Within r²SCAN molecular dynamics, the recoil ejection of HF from the surface of β-Si3N4(0001) with 6.0 NH2 and 6.0 NH per nm², then modified (added HF: 1.3 per nm²) (kick along the outward normal to the group HF as a whole, which has no covalent bonds to the surface and whose F lies 0.94 Å below the highest atom, 1.50 nm² cell at 0 K, one trajectory after a recoil of 1.511 eV) (remark: may be off, as the trajectory didn't conserve energy well) is found to have a rise of the HF (at 14.8 fs) of 0.550 Å, a rise of the HF (at 29.8 fs) of 1.04 Å, a rise of the HF (at 46.3 fs) of 1.52 Å, a rise of the HF (at 65.78 fs) of 2.01 Å, a rise of the HF (at 88.13 fs) of 2.51 Å and a rise of the HF (at 113.03 fs) of 3.02 Å.